Simulation summary

When a Zn atom (bonded to 4 O; 3.62 Å from the defect) at an O vacancy holding one H (charge +1; as H on metal; the missing O was bonded to 1 In, 1 Ga and 2 Zn; nearest metals Ga at 1.9 Å, In at 2.2 Å, Zn at 2.3 Å, Zn at 2.5 Å and Zn at 3.6 Å) in a-InGaZnO$_{4}$ (cooling rate 270 K/ps) is calculated with DFT (r2SCAN) (remark: not checked against measurements; a learned potential made the glass; includes a lasting rearrangement of the glass; without the cell's charged background, about 0.2 eV higher per unit of positive charge; with the core hole its sign may differ), the Zn 1s XPS binding energy shift (initial-state approximation) referenced to the mean of all Zn sites in the defect-free film is -0.37 eV and the initial-state Zn 1s core-level shift (CLS) from the same atom's binding energy in the pristine structure is -0.04 eV. When an N vacancy with added F near the interface of pseudomorphic Al0.25Ga0.75N on GaN(0001) (1.6 Å into the GaN from interface 1, the Ga face, (0001), of GaN against Al0.25Ga0.75N) is calculated with hybrid DFT (HSE06) (remark: one site in one model; shallow levels aren't counted), the preferred charge state in the p-type limit (Fermi level at the GaN VBM) is 2 e and the equilibrium charge state with E$_{F}$ at the conduction band edge of GaN is 0.00 e. When MoOCl4 adsorbed on amorphous TiO2 with 4.1 OH per nm² (1.46 nm² cell, gas at 10 Pa) is calculated with transition-state theory on r²SCAN+rVV10 (remark: not checked against measurements; one patch of a glass that a learned potential made), the log10 of the fractional coverage of physisorbed or chemisorbed intact molecules in equilibrium with the gas at 250 °C, not counting reactions is -2.8. When the electron-induced dipolar dissociation of gaseous Cr(PF$_{3}$)$_{3}$ into Cr(PF$_{3}$)$_{2}$⁺ and PF$_{3}$⁻ is calculated with PBE0-D3(BJ)//ωB97X-D3(BJ) (remark: not checked against measurements; a ground state's spin is unsure), the thermodynamic threshold energy at 0 K is 6.89 eV. We ran B2GP-PLYP-D3(BJ)//ωB97X-D3(BJ) on the neutral Cl loss channel in DEA to gaseous SiCl$_{3}$(NH$_{3}$) leaving SiCl$_{2}$(NH$_{3}$)⁻ as a loosely bound complex (remark: not checked against measurements) and found that its thermodynamic threshold energy at 0 K is 1.72 eV. We ran DFT (r2SCAN) on InGaZnO4 (R3m) with Zr on 11.1% of the In sites (1.4×10²¹ cm⁻³) (crystal with Ga and Zn in separate layers, periodic array of neutral dopants, at the undoped r2SCAN lattice, no spin-orbit coupling) (remark: the same calculation in HSE06 missed its lab check) and found that its calculated electron-induced band gap change in the pristine host (jellium model, equal carrier density) is -0.002 eV, its increase in the optical gap ΔE$_{g}$,opt (undoped host, equal electron density in jellium) is 1.355 eV, its Drude effective mass of the pure host with as many conduction electrons on a homogeneous positive background is 0.465 m_e and its Drude plasma frequency of the pristine host with the same electron concentration and a uniform compensating background is 2.01 eV. We ran DFT (r2SCAN) on (Ca, Hf)-codoped w-AlN with Ca on 16.7% and Hf on 16.7% of cation sites ((0001) growth plane, +3% biaxial strain, disorder represented by a single quasi-random Al$_{32}$Ca$_{8}$Hf$_{8}$N$_{48}$ supercell) (remark: not checked against measurements) and found that its static relative permittivity ε$_{r}$ normal to c at constant strain is 10.33 and its κ$_{33}$ (static, fixed strain) is 13.50. When Ti_Al at the 180° (21$\bar{3}$0) domain wall in wurtzite AlN (IDB*, kink density 1 per 2.5 cells, wall displacement via kink migration, charge +1, wall coverage one defect per 82 Å²) is calculated with HSE06 on r²SCAN+rVV10 geometries (remark: not checked against measurements; uncorrected for its images' field, which can attract the wall), the easier-direction activation barrier for a domain-wall step across the defect is 0.780 eV, the barrier to the wall stepping through the defect in the less favourable direction is 0.781 eV, the E$_{a}$ for domain-wall motion past the defect (overall, easy direction) is 1.096 eV and the overall activation energy for the domain wall to cross the defect, harder direction is 1.135 eV. When gaseous RuCl3(OH) (name: trichloro(hydroxo)ruthenium) is calculated with PBE0-D3(BJ)//ωB97X-D3(BJ), the E(triplet) − E(singlet) is 0.24 eV and the electronic energy of the quintet relative to the singlet is 0.18 eV. We ran optB88-vdW//rev-vdW-DF2 on an adlayer of C6H6 on Ru(10-15) (1.69 nm² cell) (remark: not checked against measurements) and found that its integral adsorption energy per adsorbate at 0.6 nm⁻² (negative if bound) is -2.37 eV, its integral adsorption energy per adsorbate at 1.2 nm⁻² (negative if bound) is -2.35 eV, its integral adsorption energy per adsorbate at 1.8 nm⁻² (negative if bound) is -2.27 eV and its integral adsorption energy per adsorbate at 2.4 nm⁻² (negative if bound) is -2.22 eV. When cubic Sc$_{3}$SnB in Pm$\bar{3}$m (r2SCAN lattice parameters and atomic positions) is calculated with r²SCAN+SOC, the ρλ at constant λ is 59.5 ×10⁻¹⁶ Ω m². We ran ωB97X-D3(BJ) on the reactant complex for gas-phase abstraction from TiI₄ by SiCl₃ to give TiI₃ and SiCl₃I (doublet) and found that its fragment spin population of reactant 1 is 0.61.